With r2SCAN meta-GGA, we obtain for amorphous Hf74Si26 oxynitride with 43% N (remark: a learned potential made the glass) a static relative permittivity of 18.4.
Calculations on amorphous Si44C31H25 at 2.087 g/cm³ with r²SCAN+rVV10 (remark: a learned potential made the glass) yield a modulus of elasticity of 114 GPa, an avg. bond length of 1.974 Å, a per-atom formation energy of 0.137 eV/atom and a scalar pressure of -2.9 GPa.